DFT results

Formula & System & Theory & Remark & log10 of the ratio of the uptake rate on W(110) to that on Si$_{3}$N$_{4}$ at 150 °C & log10 of the ratio of the uptake rate on W(110) to that on Si$_{3}$N$_{4}$ at 250 °C & log10 of the ratio of the uptake rate on W(110) to that on Si$_{3}$N$_{4}$ at 350 °C \\
\hline
bare W(110) vs. amorphous Si$_{3}$N$_{4}$, NH$_{2}$ and NH densities 4.3 and 4.3 nm⁻² & initial uptake of tetrakis(tert-butoxo)hafnium after the inhibitor 3-hexyne (100 Pa; a full layer wherever it stays), P$_{prec}$ = 10 Pa & transition-state theory on rev-vdW-DF2//r2SCAN+rVV10 (no better than guessing on published processes) & this method missed its lab check on sticking probabilities; first steps on ideal surfaces, not a film's selectivity; one patch of a glass that a learned potential made; the slab has a lower form; this approach missed its lab check on selectivity; uptake on W(110) is rough & -32.1 & -26.1 & -21.9 \\